CuGeBiTe (space group #160) was studied in DFT-LDA, where its bulk modulus B equals 56 GPa.
Ti4CN3 (space group #38) was studied in DFT (PBEsol), where its formation energy from the elements equals -1.23 eV/atom.